DFT results

According to r²SCAN+SOC, Lu substituting for Y (Lu_Y) (14-fold site) in Y-Ni-In compound Y6NiIn2 (space group P-62m, #189) (1 in 18) has a mean density of states in a window of roughly ±0.4 eV centred on E_F of 1.205 states/eV per atom.

According to r²SCAN+SOC, the (110) surface plane of W-Mo compound W5Mo3 (space group P4/mmm, #123) (8.9 Å film) (remark: doubtful) has a mean density of states in a window of roughly ±0.2 eV centred on E_F of 0.750 states/eV per atom.

According to DFT-r2SCAN, the Ag-Zn-Ga compound Ag6ZnGa5 (space group C2/m, #12) has a lattice parameter a of 9.209 Å, a b of 8.513 Å and a unit cell dimension c of 5.330 Å.

At the MACE-MPA-0 (machine-learned potential) level, Ag2PbBr4 (space group C2/m) shows an E_form of -0.7 eV atom⁻¹.

At the EAM (force field) level, Co5Pt2 (space group C2/m) shows a volume of 12 A^3/atom.

According to r²SCAN+D3(BJ), a sheet of ScClI2 (space group C2/m, #12) (2 layers) has a nearest-neighbor distance averaged over all atoms of 2.688 Å, a thickness excluding van der Waals radii of 10.27 Å and an average spacing between neighboring layers of 6.867 Å.

According to DFT-r2SCAN, a neutral Au-site vacancy (V_Au) in Pd-Au-Ag compound Pd5Au2Ag (space group Pbam, #55) (32-atom cell) has an average displacement of first-nearest-neighbor atoms away from the defect site of -0.047 Å and a maximum change in position of a host atom of 0.127 Å.

According to DFT-PBEsol, the (010) surface of Pb4SnSTe4 (space group Cm) (4.6 Å film) has a surface energy σ of 0.2 J m⁻².